First-principles data

With r²SCAN+rVV10, we obtain for C₁₀H₉ClN₄OS [P-1] an E_above_hull of 299 meV/atom, an atomisation energy per atom of 4.85 eV atom⁻¹ and a density of 1.65 g/cm3. With r²SCAN, we obtain for CaMgIr₂Ga₂ [P-3m1] a real part of the dielectric constant at a wavelength of 633 nm of -8.0 and an imaginary dielectric function ε2(633 nm) of 17. With r²SCAN, we obtain for Ca₅Cu₂Sn₅ [Immm] a Vzz at the Cu nucleus of -1.27 ×10²¹ V/m², a quadrupole asymmetry parameter for copper of 0.14, a magnitude of CQ(Cu) of 6.73 MHz and a frequency of the uppermost Cu NQR line of 3.38 MHz. Calculations on AcTaS4 [I41/amd] with r²SCAN+rVV10 yield an E(VB) − E(VB−1) of 0.15 eV. With r²SCAN, we obtain for UAm₂N₄ [Pbam] a N(EF) of 0.96 per eV per atom. Calculations on Sc₃ZrCo₈ [R3m] with r²SCAN yield a Sc 3d partial density of states at the Fermi level per eV per Sc atom of 0.46, a Zr 4d partial density of states at the Fermi level per eV per Zr atom of 0.68 and a Co 3d partial density of states at the Fermi level per eV per Co atom of 0.96. Calculations on Mg₂CuIn₂ [Ibam] with r²SCAN (remark: elastically unstable) yield an elastic constant C44 of -12.7 GPa, an elastic constant C55 of 3.2 GPa and an elastic constant C66 of -6.4 GPa. Calculations on Sr₆As₃N [P2₁/c] with r²SCAN+rVV10 yield a modulus of elasticity in shear of 20.7 GPa, a Young's modulus of 53.5 GPa, a Poisson's ratio of 0.29, a density of 4.18 g/cm3, a bulk modulus under hydrostatic loading of 42.3 GPa and an elastic anisotropy index Aᵁ of 0.47. Calculations on Cs₂Cu₂F₇ [C2/m] with r²SCAN yield a mh at 8° to the (001) plane normal of 6.3 m_0, a hole effective mass at 8 degrees from the crystallographic a direction of 8.9 m_0 and a mh* (∥ b) of 25 m_0. With r²SCAN, we obtain for YCuSbO [P4/nmm] an interband imaginary permittivity ε″ at 0.5 eV of 9.5, an interband imaginary permittivity ε″ at 0.75 eV of 8.1, an interband imaginary permittivity ε″ at 1 eV of 4.8, an interband imaginary permittivity ε″ at 1.25 eV of 4.1, an interband imaginary permittivity ε″ at 1.5 eV of 4.2 and an interband imaginary permittivity ε″ at 2 eV of 1.4. With r²SCAN, we obtain for Ac₂AsH₂I [P-3m1] an E(VB) − E(VB−1) of 0.27 eV. Calculations on Ba₂MnSi₂O₇ [C2/c] with r²SCAN+U yield a minimum Si–O interatomic distance of 1.61 Å, a minimum Mn–O interatomic distance of 2.03 Å and a minimum Ba–O interatomic distance of 2.72 Å. Calculations on Rb₃BaBi(P₂O₇)₂ [P2₁] with r²SCAN yield a compression modulus of 36 GPa. With r²SCAN, we obtain for Ca₂Pt₂GaSn₃ [Cm] a D(EF) with spin-orbit interaction of 0.32 per eV per atom. With r²SCAN+U, we obtain for V₂O₃F [Imma] a number of electrons in occupied 3d states per V atom of 3.0, a centroid of the occupied V 3d PDOS (E_VBM = 0) of -3.12 eV, a number of electrons in occupied 2p states per O atom of 4.9, a centroid of the occupied O 2p PDOS (E_VBM = 0) of -4.32 eV, a number of electrons in occupied 2p states per F atom of 5.6 and a centroid of the occupied F 2p PDOS (E_VBM = 0) of -5.99 eV. Calculations on Y₂Mg₃Ag₂ [C2/m] with r²SCAN yield a ħω_p (intraband, unscreened) of 3.98 eV, a minimum Drude plasma frequency over polarization directions of 2.85 eV, a position of the lowest plasmon resonance of 11.03 eV, a −ε′/ε″ (633 nm) of 0.61, a solar absorptance αs (opaque) of 34 % and a visible light transmission (VLT) through a 10 nm film of 32 %. With r²SCAN, we obtain for NbIr₄Zn₃ [P4/mmm] a formation energy from the elements of -0.4 eV atom⁻¹. With r²SCAN, we obtain for Mg₄PdGa₃ [Pmm2] a ħω_p (intraband, unscreened) of 5.98 eV, a minimum Drude plasma frequency over polarization directions of 3.63 eV, a position of the lowest plasmon resonance of 12.92 eV, a −ε′/ε″ (633 nm) of 0.54, a solar absorptance αs (opaque) of 26 % and a visible light transmission (VLT) through a 10 nm film of 16 %. With r²SCAN+rVV10, we obtain for RbAgI3 [Cmc21] a formation energy from the elements of -0.7 eV atom⁻¹. Calculations on Ni₄Cu₂Zn [C2/m] with r²SCAN yield a modulus of elasticity in shear of 74.2 GPa, a Young's modulus of 197 GPa, a Poisson's ratio of 0.33, a density of 9.19 g/cm3, a bulk modulus under hydrostatic loading of 188 GPa and an elastic anisotropy index Aᵁ of 1.4. Calculations on Sc2MnRh3 [Cmmm] with r²SCAN yield an elastic constant C44 of 71.9 GPa, an elastic constant C55 of 73.0 GPa and an elastic constant C66 of 72.5 GPa. With r²SCAN, we obtain for Rb₂In₂As₂O₇ [P-3m1] a r2SCAN gap without SOC of 3.43 eV. With r²SCAN+U+rVV10, we obtain for (NH4)2VF5 [Pnma] a number of electrons in occupied 2p states per F atom of 5.7 and a centroid of the occupied F 2p PDOS (E_VBM = 0) of -4.56 eV. With r²SCAN+rVV10, we obtain for ErSeI [Pmmn] an elastic constant C11 of 65.7 GPa, an elastic constant C12 of 16.0 GPa, an elastic constant C13 of 8.8 GPa, an elastic constant C22 of 108 GPa, an elastic constant C23 of 12.8 GPa and an elastic constant C33 of 15.5 GPa. With r²SCAN, we obtain for HfCo₂B₂ [I4/mmm] a Hf 5d partial density of states at the Fermi level per eV per Hf atom of 0.35, a Co 3d partial density of states at the Fermi level per eV per Co atom of 0.45 and a B 2p partial density of states at the Fermi level per eV per B atom of 0.12. With r²SCAN, we obtain for NiAu₅Ga₄ [C2/m] a ħω_p (intraband, unscreened) of 5.35 eV, a minimum Drude plasma frequency over polarization directions of 4.85 eV, a position of the lowest plasmon resonance of 10.59 eV, a −ε′/ε″ (633 nm) of 0.60, a solar absorptance αs (opaque) of 30 % and a visible light transmission (VLT) through a 10 nm film of 23 %. Calculations on Nb₂NiS₄ [C2/m] with r²SCAN yield a formation energy from the elements of -1.1 eV atom⁻¹. With r²SCAN, we obtain for BaMgRhIn₃ [Pmma] a Ba 5d partial density of states at the Fermi level per eV per Ba atom of 0.56, a Rh 4d partial density of states at the Fermi level per eV per Rh atom of 0.51, an In 5s partial density of states at the Fermi level per eV per In atom of 0.042 and an In 5p partial density of states at the Fermi level per eV per In atom of 0.66. Calculations on AgIrS₂ [P6₃/mmc] with r²SCAN yield a me* (∥ ab) of 0.37 m_0 and a c-axis electron effective mass of 0.31 m_0. Calculations on C3H3KO3 [P21/c] with r²SCAN+rVV10 yield a band gap pressure coefficient of -83.7 meV/GPa, a computed dE_g/d ln V of 1.19 eV, a computed direct-gap volume deformation potential aV of 0.56 eV and a bulk modulus under hydrostatic loading of 14.2 GPa. Calculations on VCrGa [I4mm] with r²SCAN yield a modulus of elasticity in shear of 101 GPa, a Young's modulus of 237 GPa, a Poisson's ratio of 0.18, a density of 6.93 g/cm3, a bulk modulus under hydrostatic loading of 122 GPa and an elastic anisotropy index Aᵁ of 0.23. With r²SCAN, we obtain for Sc₄Ru₂CuIn [R-3m] an average QTAIM charge of Sc of 1.49 e, an average QTAIM charge of Ru of -1.95 e, an average QTAIM charge of Cu of -1.11 e and an average QTAIM charge of In of -0.96 e.